crystal	system	theory	remark	charge state stable for all Fermi levels in the Si band gap [e]
V_O close to the interface in SiO$_{2}$/Si(001) model 3	1.8 Å into the a-SiO$_{2}$ from interface 1	HISS	one site in one model; shallow levels aren't counted	0.00
Si dangling bond backed by Si_2O, with added NH$_{2}$, in the interface region of HfO$_{2}$ on a Si(001) substrate	0.6 Å deep in Si, interface 2, bottom Si(001)/HfO$_{2}$ interface	HSE06 hybrid DFT	one site in one model; shallow levels aren't counted; a lower structure may be missing; the passivant also bonds to other atoms; its depth differs with its charge	0.00
Si on Al's site near the interface of Al2O3 on Si(001)	lower Si(001) face, interface 2 with a-Al$_{2}$O$_{3}$, site 1.6 Å into the Al$_{2}$O$_{3}$, bonded to 4 O	TASK	one site in one model; shallow levels aren't counted	1
interstitial hydrogen near the interface between HfSiO$_{4}$ and Si(001)	0.2 Å into the amorphous HfSiO4 from interface 1, the upper (001) face of Si against HfSiO4, bonded to 1 Hf + 1 Si at charge +1, bonded to 1 Si at charge -1	r2SCAN meta-GGA	one site in one model; shallow levels aren't counted; includes a wider rearrangement of the stack	1
Si dangling bond (backed by two N and one O) with an added NH$_{2}$ near the Si$_{2}$N$_{2}$O/Si(001) interface	3.4 Å into the a-Si$_{2}$N$_{2}$O from interface 2	r2SCAN meta-GGA	one site in one model; shallow levels aren't counted; a lower structure may be missing; the passivant also bonds to other atoms	0.00
regular Si-Si bond with added NH near the interface of Si4O5N2 on Si(001)	0.1 Å into the a-Si$_{4}$O$_{5}$N$_{2}$ from interface 2	HISS	one site in one model; shallow levels aren't counted; a lower structure may be missing; the passivant doesn't stay bonded at the defect; the defect moves or rebonds away from this site	0.00
V_N–H complex near the Si(001)/Si$_{3}$N$_{4}$ interface	2.1 Å into the a-Si$_{3}$N$_{4}$ from interface 1	TASK	one site in one model; shallow levels aren't counted; includes a wider rearrangement of the stack; the defect moves or rebonds away from this site	0.00